DFT results

HfO2(-111) (monoclinic, clean surface), surface O atom (bonded to H and 2 Hf; 0.1 Å above the adsorbate-free surface's top heavy atom) beside reacted CF3COOH (split into C2F3O2 (on Hf) and H (on O)), coverage 0.76 per nm²; HSE06 ΔSCF on r2SCAN+rVV10 geometries (remark: its lab check passed, but had no case like this; other products may be lower); core-level O 1s binding energy (from the vacuum level of the adsorbate-free surface, calibrated to one measured line): 537.15 eV; core-level O 1s binding-energy shift (relative to the substrate's own line): 1.67 eV